Relaxed structures from a DFT study of the gas-phase protolysis Ru(Me-amd)2(CO)2 + (CH3)3CNH2 → Ru((CH3)3CNH)(Me-amd)(CO)2 + HMe-amd; HMe-amd: N,N'-dimethylacetamidine, Me-amd: N,N'-dimethylacetamidinate

They can include metastable forms and fragments. Learned potentials proposed many of the starting structures.

A free molecule (10 C, 19 H, 3 N, 2 O and 1 Ru atoms, singlet), relaxed in ωB97X-D3(BJ):
35
pbc="F F F"
Ru -0.52 -0.566 -0.353
C 1.601 0.889 -2.912
H 0.915 1.744 -3.018
H 2.436 1.021 -3.62
H 1.051 -0.022 -3.193
C 2.11 0.787 -1.466
C 2.869 2.069 -1.096
H 3.746 2.212 -1.746
H 2.219 2.953 -1.206
H 3.219 2.022 -0.052
C 3.056 -0.411 -1.32
H 3.933 -0.296 -1.978
H 3.405 -0.494 -0.28
H 2.56 -1.353 -1.591
N 0.974 0.644 -0.539
H 0.753 1.556 -0.151
C -1.353 1.903 1.796
H -0.691 1.998 2.677
H -2.357 2.268 2.08
H -0.972 2.593 1.027
N -1.378 0.568 1.255
C -1.929 -0.489 1.845
C -2.609 -0.488 3.186
H -2.703 0.528 3.588
H -2.032 -1.095 3.902
H -3.613 -0.931 3.108
N -1.769 -1.564 1.087
C -2.11 -2.908 1.475
H -3.011 -2.944 2.111
H -2.317 -3.508 0.576
H -1.288 -3.407 2.024
C -1.945 -0.354 -1.475
O -2.797 -0.132 -2.214
C 0.12 -1.947 -1.443
O 0.428 -2.848 -2.082

The reactants' complex (14 C, 29 H, 5 N, 2 O and 1 Ru atoms, singlet), relaxed in ωB97X-D3(BJ):
51
pbc="F F F"
Ru 1.055 -0.068 -0.583
C 1.542 2.539 1.535
H 2.48 3.091 1.331
H 0.733 3.075 1.014
H 1.341 2.614 2.618
N 1.587 1.176 1.073
C 2.127 0.176 1.752
C 2.747 0.319 3.117
H 3.483 1.137 3.124
H 3.244 -0.607 3.434
H 1.969 0.565 3.857
N 2.019 -0.955 1.077
C 2.563 -2.226 1.484
H 2.454 -2.94 0.656
H 3.64 -2.172 1.727
H 2.04 -2.658 2.359
C -2.795 -0.444 -3.118
H -3.644 0.26 -3.012
H -2.575 -0.536 -4.199
H -3.156 -1.431 -2.786
N -1.64 -0.081 -2.325
C -1 1.036 -2.54
C -1.433 2.046 -3.589
H -1.735 2.992 -3.113
H -0.605 2.279 -4.275
H -2.278 1.68 -4.181
N 0.087 1.328 -1.795
C 0.809 2.561 -2.053
H 0.156 3.45 -2.075
H 1.539 2.724 -1.249
H 1.375 2.539 -3.006
C 2.698 0.178 -1.416
O 3.72 0.324 -1.914
C 0.678 -1.498 -1.746
O 0.554 -2.421 -2.413
C -3.016 -0.997 1.294
H -3.441 -1.098 0.282
H -3.269 0.007 1.673
H -3.501 -1.739 1.949
C -1.493 -1.201 1.265
C -1.165 -2.589 0.714
H -0.078 -2.748 0.694
H -1.623 -3.369 1.341
H -1.55 -2.7 -0.312
C -0.921 -1.026 2.673
H 0.157 -1.225 2.679
H -1.412 -1.719 3.373
H -1.088 0 3.039
N -0.91 -0.184 0.354
H -1.039 0.739 0.757
H -1.432 -0.2 -0.546

A free molecule (10 C, 19 H, 3 N, 2 O and 1 Ru atoms, singlet), relaxed in ωB97X-V:
35
pbc="F F F"
Ru -0.578 -0.557 -0.371
C 1.619 0.902 -2.901
H 0.944 1.767 -3.018
H 2.475 1.033 -3.586
H 1.067 -0.001 -3.208
C 2.09 0.78 -1.443
C 2.852 2.053 -1.041
H 3.746 2.197 -1.67
H 2.211 2.945 -1.157
H 3.177 1.993 0.011
C 3.024 -0.427 -1.286
H 3.919 -0.311 -1.921
H 3.347 -0.526 -0.237
H 2.529 -1.364 -1.583
N 0.928 0.641 -0.545
H 0.718 1.55 -0.142
C -1.352 1.916 1.746
H -0.67 2.006 2.613
H -2.349 2.281 2.052
H -0.987 2.608 0.97
N -1.395 0.582 1.202
C -1.912 -0.479 1.81
C -2.538 -0.483 3.179
H -2.632 0.534 3.581
H -1.924 -1.078 3.875
H -3.54 -0.94 3.144
N -1.778 -1.553 1.049
C -2.078 -2.902 1.457
H -2.953 -2.947 2.131
H -2.313 -3.512 0.571
H -1.225 -3.384 1.975
C -2.01 -0.363 -1.491
O -2.866 -0.151 -2.23
C 0.068 -1.951 -1.452
O 0.382 -2.857 -2.082
